[DFT-r2SCAN] HfGaAl [Cmmm]: elastic stiffness constant C44 = 76.0 GPa, elastic stiffness constant C55 = 96.9 GPa, elastic stiffness constant C66 = 72.7 GPa
[DFT-r2SCAN] Mg4Ag3Al [P4/mmm]: interband ε2 at 3 eV = 6.0, interband ε2 at 5 eV = 1.6
[DFT-r2SCAN] CrMn2GeC [I4/mcm]: magnetization M = 0.00 μB/atom
[DFT-r2SCAN] BaMgCr2O8 [P-3m1]: V/N = 15.4 Å^3/atom
[DFT-HSE06] PdSO3 [P21/m]: theoretical smallest valence-to-conduction band separation at the same k-point = 2.70 eV, theoretical band gap with SOC = 2.37 eV
[DFT-r2SCAN] Y2NiCu3Ge4 [P-4m2]: shear modulus = 34.3 GPa, Young's modulus = 93.5 GPa, Poisson ratio = 0.36, density = 7.20 g/cc, bulk modulus of elasticity = 112 GPa, universal elastic anisotropy index = 0.29
[r2SCAN+U] MnGe(SO4)3 [R3c]: average Mn Bader charge = 1.67 e, average Ge Bader charge = 2.69 e, average S Bader charge = 4.11 e, average O Bader charge = -1.39 e
[DFT-r2SCAN] Ti4C3As [P63/mmc]: DOS at the Fermi level = 0.46 per eV per atom
[DFT-r2SCAN] Sc4B3C4 [Cmmm]: DOS at the Fermi level = 0.25 per eV per atom
[DFT-r2SCAN] Ta4RhSi [P4/mcc]: plasma frequency = 2.47 eV, Fermi velocity vF (rms) = 1.93 ×10⁵ m/s, ρ0λ product = 17.8 ×10⁻¹⁶ Ω m², minimum unscreened plasma frequency = 2.27 eV, max. plasma freq. = 2.84 eV, figure of merit ρλ along the optimal transport axis = 15.6 ×10⁻¹⁶ Ω m²
[DFT-r2SCAN] Y3Zr3NiTe2 [P-62m]: incompressibility = 80 GPa
[r2SCAN+rVV10 shifted to the HSE06 gap] K2Mn2C12O12·2H2O [P21/c]: refractive index nb at 589 nm = 1.75, n (E ∥ c, λ = 589 nm) = 1.79, refractive index at 589 nm normal to the bc plane = 1.83
[r2SCAN shifted to the HSE06 gap] Lu2(CN2)3 [R-3c]: direct-transition absorption onset at α = 1 × 10⁴ cm⁻¹ = 5.50 eV, theoretical blueshift of the absorption onset from the bandgap = 0.08 eV, direct-transition absorption onset at α = 10 × 10⁴ cm⁻¹ = 5.50 eV, coefficient of direct absorption for 589 nm light = 0.00 per μm, theoretical maximum power conversion efficiency of a 0.5 μm thick solar cell from direct absorption = 0.0 %
[r2SCAN+rVV10 shifted to the HSE06 gap] Ag2MgCl6 [P21/c]: real part of the refractive index at 589 nm with the electric field 16° off the a axis = 0.99, refractive index nb at 589 nm = 2.06, n(589 nm) at 42° from c = 2.26
[DFT-r2SCAN] MgRh2P [Pnma]: V/N = 14.3 Å^3/atom
[DFT-r2SCAN] KGdTa2O7 [P4/mmm]: energy above the convex hull = 132 meV per atom, E_coh = 6.81 eV per atom, density = 6.84 g/cc, heat of formation with spin-orbit effects included = -3.112 eV per atom
[r2SCAN+rVV10 shifted to the HSE06 gap] Rb2NaInP2 [Ibam]: n∞ = 2.52, high-frequency dielectric constant ε∞ = 6.36, n at 589 nm = 2.96, optical birefringence (λ → ∞) = 0.130, birefringence (λ = 589 nm) = 0.219, direct-transition absorption onset at α = 1 × 10⁴ cm⁻¹ = 1.99 eV
[DFT-r2SCAN] Er2FeSi2 [C2/m]: 5d orbital population per Er atom (occupied states) = 2.2, occupied Er 5d band centre relative to EF = -2.48 eV, 3d orbital population per Fe atom (occupied states) = 6.8, occupied Fe 3d band centre relative to EF = -2.40 eV, 3p orbital population per Si atom (occupied states) = 3.1, occupied Si 3p band centre relative to EF = -2.97 eV
[DFT-HSE06] K7O2I2Br [I4/mmm]: theoretical smallest valence-to-conduction band separation at the same k-point = 2.40 eV, theoretical band gap with SOC = 2.39 eV, theoretical min. direct gap (incl. SOC) = 2.39 eV
[DFT-r2SCAN] Ba2Au3In4Ge [P-4m2]: 5p orbital population per Ba atom (occupied states) = 6.0, occupied Ba 5p band centre relative to EF = -13.78 eV, 5d orbital population per Au atom (occupied states) = 9.6, occupied Au 5d band centre relative to EF = -4.67 eV, 5s orbital population per In atom (occupied states) = 1.4, occupied In 5s band centre relative to EF = -5.37 eV
[DFT-r2SCAN] RbCu2F7 [C2/c]: NN Cu–F separation = 1.74 Å, NN Rb–F separation = 2.84 Å
[DFT-r2SCAN] Sc3Pd2Al3Si [P-62m]: L* = 80, CIELAB a* = 1, CIELAB b* = 4, metric chroma C*ab = 4
[DFT-r2SCAN] Ru2As3 [C2/m]: mean ε2 over 800–2500 nm (interband only, no Drude term) = 18
[DFT-r2SCAN] BaYF5 [P4/mmm]: energy above the convex hull = 31 meV per atom, E_coh = 5.87 eV per atom, density = 5.40 g/cc
[DFT-HSE06] CsNa2PuF6 [R3]: theoretical smallest valence-to-conduction band separation at the same k-point = 3.79 eV
[r2SCAN+rVV10] Ga2Te2Se [Cc]: elastic stiffness constant C46 = 1.3 GPa
[DFT-r2SCAN] YPd2Au3 [Imm2]: shear modulus = 47.2 GPa, Young's modulus = 127 GPa, Poisson ratio = 0.35, density = 13.4 g/cc, bulk modulus of elasticity = 140 GPa, universal elastic anisotropy index = 0.59
[DFT-r2SCAN] Y3Ir2AuIn3 [P-62m]: L* = 77, CIELAB a* = 0.00, CIELAB b* = 0.00, metric chroma C*ab = 0.00
[DFT-r2SCAN] La2Ni3PtSb4 [P-4m2]: wavelength of the dip in reflectivity = 390 nm, reflectivity at the bottom of the spectral dip = 41 %
[DFT-HSE06] CuRe2O8·4H2O [P-1]: theoretical E_gap = 4.76 eV
[r2SCAN+U] HgMnTeO6 [P312]: average Bader volume per Hg atom = 17.9 Å³, average Bader volume per Mn atom = 6.7 Å³, average Bader volume per Te atom = 8.6 Å³, average Bader volume per O atom = 13.0 Å³
[DFT-HSE06] BaBi4O6Cl2 [I4/mmm]: theoretical smallest valence-to-conduction band separation at the same k-point = 1.03 eV, theoretical band gap with SOC = 0.31 eV, theoretical min. direct gap (incl. SOC) = 0.86 eV